Formula & Symmetry & Case & Theory & Result \\
\hline
cubic CaF$_2$ & - & - & r2SCAN & phonon thermal conductivity κ$_{ph}$ in the direction where it is highest, from the Boltzmann equation with r2SCAN at 300 K 10.93 W m⁻¹ K⁻¹ \\
SrLiSbS$_3$ & P2$_1$/c, no. 14 & - & r2SCAN & phonon thermal conductivity κ$_{ph}$ in the direction where it is highest, from the Boltzmann equation with r2SCAN at 300 K 1.59 W m⁻¹ K⁻¹ \\
Ti$_3$MgLa$_2$Ba$_2$O$_{12}$ & P1, no. 1 & - & r2SCAN & phonon thermal conductivity κ$_{ph}$ in the direction where it is highest, from the Boltzmann equation with r2SCAN at 300 K 1.86 W m⁻¹ K⁻¹ \\
MgB$_2$C$_2$ & Pnnm, no. 58 & - & r2SCAN & phonon thermal conductivity κ$_{ph}$ in the direction where it is highest, from the Boltzmann equation with r2SCAN at 300 K 82.05 W m⁻¹ K⁻¹ \\
ZnAg$_2$GeTe$_4$ & I$\bar{4}$, no. 82 & - & r2SCAN+rVV10 & phonon thermal conductivity κ$_{ph}$ in the direction where it is highest, from the Boltzmann equation with r2SCAN at 300 K 1.28 W m⁻¹ K⁻¹ \\
YAG (Al$_5$Y$_3$O$_{12}$) & - & - & r2SCAN & phonon thermal conductivity κ$_{ph}$ in the direction where it is highest, from the Boltzmann equation with r2SCAN at 300 K 9.63 W m⁻¹ K⁻¹; r2SCAN isotope effect P = (κ$_{pure}$ − κ$_{nat}$)/κ$_{nat}$ on the lattice thermal conductivity at 300 K 0.62 % \\
Mg$_3$P$_2$ & P4$_2$/nmc, no. 137 & - & r2SCAN+rVV10 & phonon thermal conductivity κ$_{ph}$ in the direction where it is highest, from the Boltzmann equation with r2SCAN at 300 K 5.08 W m⁻¹ K⁻¹ \\
CaGeO$_3$ perovskite & Pnma, no. 62 & - & r2SCAN & phonon thermal conductivity κ$_{ph}$ in the direction where it is highest, from the Boltzmann equation with r2SCAN at 300 K 9.27 W m⁻¹ K⁻¹ \\
HgCd3Te4 & P-43m & - & r2SCAN+rVV10 & phonon thermal conductivity κ$_{ph}$ in the direction where it is highest, from the Boltzmann equation with r2SCAN at 300 K 1.31 W m⁻¹ K⁻¹ \\
GaAs & - & - & r2SCAN+rVV10 & phonon thermal conductivity κ$_{ph}$ in the direction where it is highest, from the Boltzmann equation with r2SCAN at 300 K 45.97 W m⁻¹ K⁻¹ \\
La2MoO6 & I41/acd & - & r2SCAN & phonon thermal conductivity κ$_{ph}$ in the direction where it is highest, from the Boltzmann equation with r2SCAN at 300 K 3.44 W m⁻¹ K⁻¹ \\
Li$_3$SbO$_4$ & P2/c, no. 13 & - & r2SCAN+rVV10 & phonon thermal conductivity κ$_{ph}$ in the direction where it is highest, from the Boltzmann equation with r2SCAN at 300 K 6.07 W m⁻¹ K⁻¹ \\
Sn$_2$Zn$_2$SbP$_3$ & C2, no. 5 & - & r2SCAN+rVV10 & phonon thermal conductivity κ$_{ph}$ in the direction where it is highest, from the Boltzmann equation with r2SCAN at 300 K 19.96 W m⁻¹ K⁻¹ \\
ZnCa$_2$N$_2$ & I4/mmm, no. 139 & - & r2SCAN & phonon thermal conductivity κ$_{ph}$ in the direction where it is highest, from the Boltzmann equation with r2SCAN at 300 K 14.91 W m⁻¹ K⁻¹ \\
tsumgallite (GaO$_2$H) & - & - & r2SCAN & phonon thermal conductivity κ$_{ph}$ in the direction where it is highest, from the Boltzmann equation with r2SCAN at 300 K 17.52 W m⁻¹ K⁻¹; r2SCAN isotope effect P = (κ$_{pure}$ − κ$_{nat}$)/κ$_{nat}$ on the lattice thermal conductivity at 300 K 0.78 % \\
InScTe$_3$ & R3m, no. 160 & temperature: 300 & r2SCAN+rVV10 & phonon thermal conductivity κ$_{ph}$ in the direction where it is highest, from the Boltzmann equation with r2SCAN at 300 K 5.61 W m⁻¹ K⁻¹; lattice contribution to the thermal conductivity at 300 K (directional average, single isotope per element, r2SCAN + BTE) 4.24 W m⁻¹ K⁻¹; proportion of heat-carrying phonon scattering due to four-phonon interactions in an r2SCAN BTE calculation at 300 K 11.0 %; mean free path above which phonons carry half of the heat at 300 K (Boltzmann transport, r²SCAN) 39.2 nm; κ$_{lat}$ along the a axis at 300 K from the phonon Boltzmann equation in r2SCAN 5.61 W m⁻¹ K⁻¹; phonon thermal conductivity along b at 300 K from r²SCAN Boltzmann transport calculations 5.61 W m⁻¹ K⁻¹ \\
GaCd$_2$CuTe$_4$ & I$\bar{4}$2m, no. 121 & - & r2SCAN+rVV10 & phonon thermal conductivity κ$_{ph}$ in the direction where it is highest, from the Boltzmann equation with r2SCAN at 300 K 4.53 W m⁻¹ K⁻¹ \\
GeSe$_2$O$_8$ & C2/c, no. 15 & - & r2SCAN+rVV10 & phonon thermal conductivity κ$_{ph}$ in the direction where it is highest, from the Boltzmann equation with r2SCAN at 300 K 7.01 W m⁻¹ K⁻¹ \\
spinel Rh$_2$MgO$_4$ & Fd$\bar{3}$m, no. 227 & - & r2SCAN & phonon thermal conductivity κ$_{ph}$ in the direction where it is highest, from the Boltzmann equation with r2SCAN at 300 K 55.91 W m⁻¹ K⁻¹ \\
CuHg2AlSe4 & I-4 & - & r2SCAN & phonon thermal conductivity κ$_{ph}$ in the direction where it is highest, from the Boltzmann equation with r2SCAN at 300 K 0.81 W m⁻¹ K⁻¹ \\
Ag2Ga2Te3Se & C2 & - & r2SCAN+rVV10 & phonon thermal conductivity κ$_{ph}$ in the direction where it is highest, from the Boltzmann equation with r2SCAN at 300 K 1.11 W m⁻¹ K⁻¹ \\
ZnMg$_5$O$_6$ & C2/m, no. 12 & - & r2SCAN & phonon thermal conductivity κ$_{ph}$ in the direction where it is highest, from the Boltzmann equation with r2SCAN at 300 K 19.31 W m⁻¹ K⁻¹ \\
Ga$_2$Ca$_2$SeS$_4$ & P$\bar{3}$m1, no. 164 & - & r2SCAN+rVV10 & phonon thermal conductivity κ$_{ph}$ in the direction where it is highest, from the Boltzmann equation with r2SCAN at 300 K 10.65 W m⁻¹ K⁻¹ \\
LuCuO2 & P63/mmc & - & r2SCAN & phonon thermal conductivity κ$_{ph}$ in the direction where it is highest, from the Boltzmann equation with r2SCAN at 300 K 21.40 W m⁻¹ K⁻¹; r2SCAN isotope effect P = (κ$_{pure}$ − κ$_{nat}$)/κ$_{nat}$ on the lattice thermal conductivity at 300 K 1.07 % \\